First-principles data

crystal & space group & system & theory & remark & result \\
\hline
ZB indium phosphide & - & P–P complex (P$_{\mathrm{In}}$–P$_{\mathrm{In}}$), charge -1, spin 1/2, about C1 symmetry, nucleus: In with 4 P at 2.56 to 2.57 Å, 4.45 Å from the atom with the most spin & DD-PBE0 on HSE06 geometries & this charge is never the stable one & atomic spin population (Voronoi partitioning) 0.031 electrons \\
HfZrO4 & Pc & F on O's site next to Ti on Hf's site, polar orthorhombic phase, Hf and Zr in alternate (001) planes, charge +2, spin 1/2, on the O site with 1 Hf and 2 Zr at a mean 2.11 Å, about C1 symmetry, nucleus: Ti with 6 O at 1.88 to 2.11 Å and 1 F at 2.44 Å, part of the defect, 2.1 Å from the atom with the most spin & DFT-HSE06 & - & atomic spin population (Voronoi partitioning) -0.040 electrons; atomic s spin population ρ$_{s}$ (PAW sphere) -0.002 electrons; atomic p spin population ρ$_{p}$ (PAW sphere) -0.003 electrons; d-projected spin magnetization within the atom's PAW sphere -0.039 electrons \\
monoclinic ZrO2 & P21/c & Nb on Zr's site next to interstitial F, charge -1, spin 1/2, about C1 symmetry, nucleus: Zr with 7 O at 2.06 to 2.24 Å, 3.42 Å from the atom with the most spin & DFT-HSE06 & - & atomic spin population (Voronoi partitioning) 0.006 electrons; atomic s spin population ρ$_{s}$ (PAW sphere) 0.002 electrons; d-projected spin magnetization within the atom's PAW sphere 0.004 electrons \\
zincblende gallium phosphide & F$\bar{4}$3m & S–N complex (S$_{\mathrm{P}}$–N$_{\mathrm{P}}$), charge 0, spin 1/2, about Cs symmetry, nucleus: Ga with 1 N at 2.03 Å and 3 P at 2.39 to 2.42 Å, 3.28 Å from the atom with the most spin, mean of 2 alike & DD-PBE0 on HSE06 geometries & this charge is never the stable one & atomic spin population (Voronoi partitioning) 0.036 electrons \\
4H-silicon carbide & P6$_{3}$mc & substitutional Au impurity at the Si site (Au$_{\mathrm{Si}}$), 4H polytype, charge 0, spin 3/2, on the hexagonal site of Si, about C3v symmetry, nucleus: C with 3 Si at 1.85 to 1.86 Å and 1 Au at 2.12 Å, 2.12 Å from the atom with the most spin, mean of 3 alike & r²SCAN on HSE06 geometries & - & atomic spin population (Voronoi partitioning) 0.391 electrons \\
baddeleyite-type hafnia & - & Ti–Sc complex (Ti$_{\mathrm{Hf}}$–Sc$_{\mathrm{Hf}}$), charge 0, spin 1/2, about C1 symmetry, nucleus: Hf with 7 O at 2.03 to 2.22 Å, 2.15 Å from the atom with the most spin & DFT-HSE06 & a lower, rearranged state exists & atomic spin population (Voronoi partitioning) -0.012 electrons; atomic s spin population ρ$_{s}$ (PAW sphere) -0.001 electrons; atomic p spin population ρ$_{p}$ (PAW sphere) -0.001 electrons; d-projected spin magnetization within the atom's PAW sphere -0.012 electrons \\
carbon (C) & Fd$\bar{3}$m & Be–As complex (Be$_{\mathrm{C}}$–As$_{\mathrm{C}}$), charge 0, spin 1/2, about C3v symmetry, nucleus: C with 3 C at 1.52 Å and 1 As at 1.80 Å, 1.8 Å from the atom with the most spin, mean of 3 alike & r²SCAN on HSE06 geometries & - & atomic spin population (Voronoi partitioning) 0.020 electrons \\
rutile TiO2 & P42/mnm & Tc on Ti's site, charge 0, spin 3/2, about D2h symmetry, nucleus: Tc with 6 O at 1.99 to 2.00 Å, part of the defect and with the most spin & PBEsol on HSE06 geometries & - & atomic spin population (Voronoi partitioning) 2.035 electrons \\
zincblende gallium arsenide & F$\bar{4}$3m & vacancy–Sn complex (V$_{\mathrm{Ga}}$–Sn$_{\mathrm{Ga}}$), charge -1, spin 1/2, about C1 symmetry, nucleus: As with 3 Ga at 2.45 to 2.46 Å, with the most spin & PBEsol on HSE06 geometries & probably depends on the cell's size; sensitive to the k-mesh & atomic spin population (Voronoi partitioning) 0.286 electrons \\
bixbyite yttria & - & substitutional Si impurity at the Y site (Si$_{\mathrm{Y}}$), charge 0, spin 1/2, on the Y site with 6 O at a mean 2.28 Å, about C1 symmetry, nucleus: Si with 4 O at 1.66 to 1.69 Å, part of the defect, 3.77 Å from the atom with the most spin & r²SCAN on HSE06 geometries & this charge is never the stable one & atomic spin population (Voronoi partitioning) 0.006 electrons \\
antiferrodistortive STO & - & substitutional Re impurity at the Ti site (Re$_{\mathrm{Ti}}$), charge +2, spin 1/2, about C1 symmetry, nucleus: Ti with 6 O at 1.89 to 2.01 Å, 3.95 Å from the atom with the most spin & DFT-HSE06 & some of the distortion may be the host's own & atomic spin population (Voronoi partitioning) 0.010 electrons; d-projected spin magnetization within the atom's PAW sphere 0.010 electrons \\
α-quartz SiO2 & P3221 & As on Si's site next to Ga on Si's site, charge -1, spin 1/2, about C1 symmetry, nucleus: Si with 4 O at 1.60 to 1.63 Å, 2.96 Å from the atom with the most spin & PBEsol on HSE06 geometries & this charge is never the stable one & atomic spin population (Voronoi partitioning) 0.003 electrons \\